- bare W(110) slab, reaction Hf(OtBu)4 → Hf(OtBu)3* + OtBu* (Hf(OtBu)4 = tetrakis(tert-butoxo)hafnium), cell footprint 1.48 nm², gas pressure set to 10 Pa: transition-state theory on r2SCAN+rVV10 (remark: this method missed its lab check on sticking probabilities; crowded by its periodic images; the product can fall back, so it assumes a further step that takes 1 s; with estimated vibrations) log10 of the net rate per site in s⁻¹ at 150 °C, ignoring competing reactions 2.9, log10 of the net rate per site in s⁻¹ at 250 °C, ignoring competing reactions 2.1, log10 of the net rate per site in s⁻¹ at 350 °C, ignoring competing reactions 1.6, log10 of the net rate per site in s⁻¹ at 450 °C, ignoring competing reactions 1.2
- amorphous Si3N4 with 4.3 NH2 and 4.3 NH per nm², reaction [C2H2N3]* + HfCp(NMe2)3 → NMe2* + [C2H2N3]Hf(C5H5)(NMe2)2 (HfCp(NMe2)3 = (cyclopentadienyl)tris(dimethylamido)hafnium) at a full inhibitor layer of 1,2,4-triazole (bound by triazole + NH2* → C2H2N3* + NH3; 3.4 per nm²), less one molecule per cell,, 1.16 nm² cell, gas at 10 Pa: transition-state theory on HSE06-D3(BJ)//r2SCAN+rVV10 (remark: not checked against measurements; a lower path may exist; its edge-sharing tetrahedra may be unusually reactive; one patch of a glass that a learned potential made; the slab has a lower form; with estimated vibrations) log10 of the net rate per site in s⁻¹ at 150 °C, ignoring competing reactions -21.5, log10 of the net rate per site in s⁻¹ at 250 °C, ignoring competing reactions -18.4, log10 of the net rate per site in s⁻¹ at 350 °C, ignoring competing reactions -16.4
- amorphous SiO2 surface bearing 4.1 OH groups per nm², reaction [C4H10O3P]* + Ru(dmbd)(CO)3 → [C4H10O3P]Ru(dmbd)(CO)2* + CO (Ru(dmbd)(CO)3 = tricarbonyl(2,3-dimethylbutadiene)ruthenium) at a full inhibitor layer of butylphosphonic acid (bound by BuPO3H2 + OH* → PC4H10O3* + H2O; 3.4 per nm²), less one molecule per cell,, cell footprint 1.45 nm², gas pressure set to 10 Pa: transition-state theory on r2SCAN+rVV10 (remark: not checked against measurements; a higher saddle may lie on the way; an unconfirmed saddle; one patch of a glass that a learned potential made; the reference layer relaxed to a lower form; the slab has a lower form; with estimated vibrations) log10 of the net rate per site in s⁻¹ at 150 °C, ignoring competing reactions -12.5, log10 of the net rate per site in s⁻¹ at 250 °C, ignoring competing reactions -10.4, log10 of the net rate per site in s⁻¹ at 350 °C, ignoring competing reactions -8.9
- amorphous HfO2 surface bearing 6.7 OH groups per nm², reaction [C5H7O2]* + Hf(NMe2)4 → NMe2* + [C5H7O2]Hf(NMe2)3* (Hf(NMe2)4 = tetrakis(dimethylamido)hafnium) at a full inhibitor layer of acetylacetone (enol) (bound by Hacac + OH* → C5H7O2* + H2O; 3.3 per nm²), cell footprint 1.19 nm², gas pressure set to 10 Pa: transition-state theory on rev-vdW-DF2//r2SCAN+rVV10 (remark: not checked against measurements; a product has no bond to the surface, and might desorb; from a constrained structure, not a true saddle; one patch of a glass that a learned potential made; with estimated vibrations) log10 of the net rate per site in s⁻¹ at 150 °C, ignoring competing reactions -26.5, log10 of the net rate per site in s⁻¹ at 250 °C, ignoring competing reactions -22.7, log10 of the net rate per site in s⁻¹ at 350 °C, ignoring competing reactions -20.1
- bare Ru(0001) slab, reaction benzotriazole → C6H4N3* + H* (by C-H scission), cell footprint 1.01 nm², gas pressure set to 10 Pa: transition-state theory on optB88-vdW//r2SCAN+rVV10 (remark: r2SCAN+rVV10 missed its lab check on sticking probabilities; assumes that the H is carried off; with estimated vibrations) log10 of the net rate per site in s⁻¹ at 150 °C, ignoring competing reactions 3.8, log10 of the net rate per site in s⁻¹ at 250 °C, ignoring competing reactions 4.3, log10 of the net rate per site in s⁻¹ at 350 °C, ignoring competing reactions 4.3, log10 of the net rate per site in s⁻¹ at 450 °C, ignoring competing reactions 4.3
- amorphous Al2O3 with 7.2 OH per nm², reaction Mo(CO)6 → Mo(CO)5* + CO at a full inhibitor layer of 2,2,6,6-tetramethyl-3,5-heptanedione (enol) (bound by Hthd + OH* → C11H19O2* + H2O; 1.8 per nm²), less one molecule per cell,, 1.11 nm² cell, gas at 10 Pa: transition-state theory on optB88-vdW//r2SCAN+rVV10 (remark: not checked against measurements; one patch of a glass that a learned potential made; the slab has a lower form; with estimated vibrations) log10 of the net rate per site in s⁻¹ at 150 °C, ignoring competing reactions -3.8, log10 of the net rate per site in s⁻¹ at 250 °C, ignoring competing reactions -3.2, log10 of the net rate per site in s⁻¹ at 350 °C, ignoring competing reactions -2.8